Simulation summary

With HSE06 with r2SCAN's spin-orbit shift, we obtain for Bi2Te2Se on GaS a computed energy gap of GaS of 3.30 eV.